| compound | symmetry | case | method | remark | result |
|---|---|---|---|---|---|
| Si (elemental silicon) | Fd-3m | cleavage through a sheet of interstitial H in the (111) plane, 7.8 H atoms/nm² (1 per primitive in-plane cell), charge-neutral supercell, cleaved between atomic layers 2.36 Å apart | r2SCAN meta-GGA | the guests' form in the crystal is probably only metastable; on a k-mesh that may miss the band edges | theoretical band-gap energy at an unrelaxed cleavage opening of 0.25 Å 0.00 eV; theoretical band-gap energy at an unrelaxed cleavage opening of 0.36 Å 0.00 eV; theoretical band-gap energy at an unrelaxed cleavage opening of 0.45 Å 0.00 eV; theoretical band-gap energy at an unrelaxed cleavage opening of 0.65 Å 0.00 eV; theoretical band-gap energy at an unrelaxed cleavage opening of 0.9 Å 0.00 eV; theoretical band-gap energy at an unrelaxed cleavage opening of 1.4 Å 0.25 eV |
| amorphous indium gallium zinc oxide with an atomic ratio of In:Ga:Zn = 2:3:1 | - | Ga atom (neighbours O at 1.87, 1.89 and 1.91 Å; nearest metal Ga at 3.12 Å; 1.83 Å from the defect) with the most spin in its sphere at an O vacancy (charge +1; the missing O was bonded to 2 In and 2 Ga; nearest metals Ga at 1.8 Å, Ga at 2.1 Å, In at 2.2 Å, In at 2.5 Å and Zn at 3.3 Å) | LAK on r2SCAN geometries | a learned potential made the glass; this form is never the stable one in HSE06 | s-projected atomic spin population (PAW sphere) 0.120 electrons; p-electron spin moment of the atom within its PAW sphere 0.088 electrons; d contribution to the atomic spin moment inside the PAW sphere 0.002 electrons |
| m-hafnium(IV) oxide | - | N_i-N_i associate, charge -2, at a 3-fold site of O, C1 symmetry, atom: the other of the defect's two N, with 1 N and 4 Hf as neighbours | r2SCAN meta-GGA | - | on-site force constant along the stiffest axis (all other atoms fixed) 68.6 eV/Å²; on-site IFC (intermediate axis, other atoms fixed) 18.3 eV/Å²; on-site IFC (softest axis, other atoms fixed) 11.3 eV/Å² |
| amorphous SiO2 with 4.1 OH/nm² | - | reaction O-H* + HfI4 → O-HfI3* + HI at a full inhibitor layer of trimethoxy(propyl)silane (bound by Si(nPr)(OMe)3 + H* → SiC5H13O2* + CH4O; 2.8 per nm²), less one molecule per cell,, 1.45 nm² surface unit cell, gas-phase pressure of 10 Pa | transition-state theory on optB88-vdW//r2SCAN+rVV10 | not checked against measurements; one patch of a glass that a learned potential made; the slab has a lower form; with estimated vibrations | log10 of net reaction events per site per second at 150 °C, disregarding competing reactions 4.0; log10 of net reaction events per site per second at 250 °C, disregarding competing reactions 3.9; log10 of net reaction events per site per second at 350 °C, disregarding competing reactions 3.9 |
| gas-phase dissociative electron attachment e⁻ + GaH2(OiPr) → GaH2⁻ + OiPr | - | - | ωB97M-V//ωB97X-D3(BJ) | not checked against measurements | thermodynamic threshold (T = 0 K) 2.85 eV |
| In-doped zinc-blende AlN (16.7% of cations replaced) | - | fully relaxed, single Al40In8N48 SQS | DFT (PBEsol) | not checked against measurements | ΔE vs. wurtzite (B4) 29.6 meV per formula unit |
| the reaction Ir(MeCp)(cod)* + O* → Ir(cod)* + cyclo[C(CH3)(O)CHCHCHCH]* on Ir(211) precovered with 7.7 O per nm² | - | 1.82 nm² cell, cod: 1,5-cyclooctadiene | RPBE//rev-vdW-DF2 | an adsorbed state may be short-lived; the path may rise further; the barrier may be too low, as DFT didn't follow the whole path; only an estimate, as no saddle converged | activation energy relative to the separately adsorbed reactants 4.06 eV |
| *SiF2CH3 → *CH3 + *SiF2 on the Si-terminated (111) facet of CoSi2 | - | - | optB88-vdW//rev-vdW-DF2 | the same calculation in rev-vdW-DF2 missed its lab check | activation energy (Ea) relative to the adsorbed reactant state 0.83 eV |
| MgCu2-type Al2La | - | monocrystalline with (111) top facet, current flow along [10-1], zero surface specularity | r2SCAN + a Boltzmann size-effect model | not checked against measurements; its bulk resistivity comes from a calculation that missed its lab check | thin-film resistivity at 295 K and 5 nm thickness 67.5 micro-ohm cm; thin-film resistivity at 295 K and 10 nm thickness 59.1 micro-ohm cm; thin-film resistivity at 295 K and 20 nm thickness 55.1 micro-ohm cm |
| aqueous cleavage of the B-O bond of [B(OH)F2-OSiH3]⁻ (a cluster model of borosilicate glass) by water | - | 3 further explicit waters, in pure water, dissociative path | LC-ωPBE-D3(BJ)/SMD//B3LYP-D4 | this method missed its lab check; no saddle was found, so a constrained structure stands in for it; in ωB97M-V/SMD it lies below a neighboring minimum, so is no barrier from that side | free energy of the second transition state (formation of the B–O bond) relative to the isolated reactants at 25 °C 94.4 kJ/mol |
| InGaZnO4 (amorphous, quench rate = 270 K/ps) | - | H atom (neighbours Ga at 1.72 Å (which has 4 O), In at 1.93 Å (5 O); nearest O at 2.41 and 2.50 Å) at an O vacancy holding two H (charge +2; as one H on metal and a hydroxyl; the missing O was bonded to 2 In and 2 Ga; nearest metals Ga at 1.8 Å, In at 2.0 Å, Ga at 2.4 Å, In at 2.6 Å and In at 3.7 Å) | LAK on r2SCAN geometries | such values missed their lab check, which had only other elements; a learned potential made the glass | ²H quadrupole coupling constant C_Q 0.079 MHz; electric-field-gradient (EFG) asymmetry η 0.06 |
| Zr5Sb3P | P63/mcm | r2SCAN-relaxed structure | r2SCAN+SOC + Boltzmann transport with a constant mean free path | the same calculation in r2SCAN missed its lab check | ordinary low-field Hall coefficient RH for B ∥ a at 295 K (negative for electrons) -3.24 ×10⁻¹⁰ m³/C; ordinary Hall coefficient R0 in the low-field limit (T = 295 K, H ∥ c, negative for electrons) -12.0 ×10⁻¹⁰ m³/C; ordinary RH at 295 K (low-field limit, directional average, negative if electron-like) -6.17 ×10⁻¹⁰ m³/C |